DFT results

Co4Pt5Cd [P4/mmm, no. 123] / r²SCAN / formation energy per atom -0.2 eV per atom